Calculated properties

Within r2SCAN, La8InAl7O24 [Pm-3m] is found to have an incompressibility of 204 GPa.
Within r2SCAN, CrCoRuGa [F-43m] is found to have an imaginary part of the interband dielectric function at 0.5 eV of 28, an imaginary part of the interband dielectric function at 0.75 eV of 37, an imaginary part of the interband dielectric function at 1 eV of 42, an imaginary part of the interband dielectric function at 1.25 eV of 40, an imaginary part of the interband dielectric function at 1.5 eV of 41 and an imaginary part of the interband dielectric function at 2 eV of 32.
Within r2SCAN+rVV10, La$_5$Sn$_2$Te$_2$ [Cmce] is found to have a Fermi-level density of states of 0.74 per eV per atom.
Ca$_2$Ni$_3$PtSb$_4$ [P$\bar{4}$m2] was studied in r2SCAN, where its imaginary part of the interband dielectric function at 0.5 eV equals 63, its imaginary part of the interband dielectric function at 0.75 eV equals 44, its imaginary part of the interband dielectric function at 1 eV equals 28, its imaginary part of the interband dielectric function at 1.25 eV equals 22, its imaginary part of the interband dielectric function at 1.5 eV equals 14 and its imaginary part of the interband dielectric function at 2 eV equals 9.2.
Within r2SCAN+rVV10, Sn$_4$SeS$_3$ [Pm] is found to have an incompressibility of 32 GPa.
Zr$_4$TaZn$_5$ [P4/mmm] was studied in r2SCAN, where its plasma energy ħω_p equals 1.81 eV, its square root of the mean-square Fermi velocity equals 3.11 ×10⁵ m/s, its ρλ equals 50.1 ×10⁻¹⁶ Ω m², its lowest Drude plasma frequency equals 1.75 eV, its plasma frequency along the direction where it is highest equals 1.92 eV and its resistivity × MFP along the best axis equals 45.9 ×10⁻¹⁶ Ω m².
Within HSE06, FeCrO2Br2 [Pmm2] is found to have a calculated E$_g$ (direct) of 2.28 eV.
Within r2SCAN+U, CaMg14FeO16 [Pmmm] is found to have an effective mass of holes in the a direction of 9.5 m₀ and a m$_h$* along c of 35 m₀.
Na$_6$Cl$_5$F [C2/m] was studied in r2SCAN, where its VB1–VB2 splitting equals 0.00 eV.
Sc$_2$Cu$_5$Al$_5$ [Pmmm] was studied in r2SCAN, where its real part of the dielectric function at 633 nm equals 1.8 and its imaginary part of the dielectric constant at a wavelength of 633 nm equals 21.
Pd$_9$Cu$_2$Sb [P4/mmm] was studied in r2SCAN, where its ħω_p (intraband, unscreened) equals 3.28 eV, its minimum principal-axis bare plasma energy ħω_p,min equals 3.09 eV, its plasmonic figure of merit −ε′/ε″ at 633 nm equals 0.56, its solar energy absorption of an opaque layer equals 31 %, its luminous transmittance T$_{lum}$ for a 10 nm thin film equals 23 % and its hyperbolic window width equals 0.00 eV.
C$_9$H$_{12}$BrNO$_3$S [P$\bar{1}$] was studied in r2SCAN+rVV10, where its enthalpy of formation equals -0.21 eV/atom.
Within r2SCAN, Sc$_8$CS$_4$ [R$\bar{3}$m] is found to have an average net Bader charge per Sc atom of 1.16 e, an average net Bader charge per C atom of -2.48 e and an average net Bader charge per S atom of -1.70 e.
Within r2SCAN, RhZnIn$_2$ [P6$_3$/mmc] is found to have a plasma energy ħω_p of 5.20 eV, a square root of the mean-square Fermi velocity of 9.51 ×10⁵ m/s, a ρλ of 17.5 ×10⁻¹⁶ Ω m², a lowest Drude plasma frequency of 3.94 eV, a plasma frequency along the direction where it is highest of 5.72 eV and a resistivity × MFP along the best axis of 14.5 ×10⁻¹⁶ Ω m².
LiSr$_3$OsO$_6$ [R$\bar{3}$c] was studied in r2SCAN, where its ΔE$_{hull}$ equals 0.0 meV/atom, its cohesion energy equals 5.40 eV/atom, its density equals 6.14 g/cm3 and its formation enthalpy with spin-orbit coupling equals -2.475 eV/atom.
CsLiSO$_3$·2H$_2$O [Cm] was studied in r2SCAN shifted to the HSE06 gap, where its direct optical absorption onset E$_{onset}$ at 1 μm⁻¹ equals 6.39 eV, its calculated blueshift of the absorption onset from the bandgap equals 0.48 eV, its direct optical absorption onset E$_{onset}$ at 10 μm⁻¹ equals 6.47 eV, its direct absorption coefficient at 589 nm equals 0.00 per μm and its maximum theoretical PV efficiency for a 0.5-micrometer-thick absorber (direct absorption only) equals 0.0 %.
Within r2SCAN+U, Rb$_2$NaCeF$_6$ [I4/m] is found to have a ΔE$_{hull}$ of 33 meV/atom and a density of 4.06 g/cm3.
Ca$_3$Ni$_2$Zn$_3$ [Pnma] was studied in r2SCAN, where its Ni–Zn nearest-neighbor distance equals 2.44 Å, its Ca–Zn nearest-neighbor distance equals 2.88 Å and its Ca–Ni nearest-neighbor distance equals 2.93 Å.
Within r2SCAN, YRh2 [Fd-3m] is found to have a ratio of absorption cross-section to particle volume for a small sphere suspended in water at wavelengths of 400 to 700 nm of 13 μm²/μm³ and a ratio of absorption cross-section to particle volume for a small sphere suspended in water at wavelengths of 700 to 1350 nm of 2.9 μm²/μm³.
VNiAs$_2$ [Pnma] was studied in r2SCAN, where its resistivity × MFP, worst axis equals 32.8 ×10⁻¹⁶ Ω m².
Within r2SCAN+rVV10, Rb$_2$HgCdSb$_2$ [P$\bar{6}$m2] is found to have a calculated band-gap energy of 0.00 eV.
Within r2SCAN+rVV10, BaCa$_2$BiAs [P4mm] is found to have a modulus of rigidity (G) of 10.1 GPa, an E of 27.0 GPa, a transverse contraction ratio of 0.33, a density of 4.17 g/cm3, a modulus of hydrostatic compression of 25.7 GPa and an A$_U$ of 2.5.
Within r2SCAN, Y$_4$CuAl$_3$ [P4/mmm] is found to have a calculated band-gap energy of 0.00 eV.
Within r2SCAN, EuWO$_4$ [I4$_1$/a] is found to have a mean atomic volume of 14.2 Å^3/atom.